Calculated properties

[DFT-HSE06] diamond cubic silicon, Zn_Si-Naᵢ pair, charge 0, spin 1/2, about Cs symmetry, nucleus: Zn with 4 Si at 2.29 to 2.71 Å and 1 Na at 2.50 Å, part of the defect, 2.71 Å from the atom with the most spin (remark: probably depends on the cell's size): quadrupole coupling constant of ⁶⁷Zn = 40.5 MHz, ηQ = 0.60, spin density integrated over the atom's Voronoi cell = 0.097 electrons, site-projected net spin of s character (PAW sphere) = -0.001 electrons, p contribution to the site's PAW-sphere spin magnetisation = 0.036 electrons, Nd↑ − Nd↓ in the atom's PAW sphere = 0.009 electrons
[DFT-HSE06] monoclinic gallium(III) oxide, Zn_Ga-Zn_Ga pair, charge -1, spin 1/2, on the Ga site with 4 O at a mean 1.84 Å and the Ga site with 4 O at a mean 1.84 Å, about Cs symmetry, nucleus: Zn with 4 O at 1.89 to 1.99 Å, part of the defect, 1.99 Å from the atom with the most spin, mean of 2 alike: quadrupole coupling constant of ⁶⁷Zn = 22.0 MHz, ηQ = 0.64, spin density integrated over the atom's Voronoi cell = 0.005 electrons, site-projected net spin of s character (PAW sphere) = -0.004 electrons, p contribution to the site's PAW-sphere spin magnetisation = -0.006 electrons, Nd↑ − Nd↓ in the atom's PAW sphere = 0.014 electrons
[DFT-HSE06] wurtzite zinc(II) oxide (space group P6₃mc), Na_Zn-S_O pair, charge 0, spin 1/2, about C3v symmetry, nucleus: Zn with 3 O at 1.93 to 1.96 Å and 1 S at 2.28 Å, 2.28 Å from the atom with the most spin, mean of 3 alike (remark: this charge is never the stable one): quadrupole coupling constant of ⁶⁷Zn = 20.5 MHz, ηQ = 0.59, spin density integrated over the atom's Voronoi cell = 0.009 electrons, site-projected net spin of s character (PAW sphere) = -0.003 electrons, p contribution to the site's PAW-sphere spin magnetisation = -0.002 electrons, Nd↑ − Nd↓ in the atom's PAW sphere = 0.011 electrons
[r2SCAN on HSE06 geometries] α-aluminum oxide (space group R-3c), Ca_Al-Zn_Al pair, charge -1, spin 1/2, about C1 symmetry, nucleus: Zn with 5 O at 1.90 to 2.25 Å, part of the defect, 2.33 Å from the atom with the most spin: quadrupole coupling constant of ⁶⁷Zn = 19.9 MHz, spin density integrated over the atom's Voronoi cell = 0.028 electrons
[DD-PBE0 on HSE06 geometries] zinc-blende GaAs (space group F-43m), Zn on Ga's site next to a vacancy of As, charge -1, spin 1/2, about Cs symmetry, nucleus: Zn with 3 As at 2.39 to 2.40 Å, part of the defect, 4.12 Å from the atom with the most spin (remark: this charge is never the stable one): quadrupole coupling constant of ⁶⁷Zn = 52.7 MHz, spin density integrated over the atom's Voronoi cell = 0.005 electrons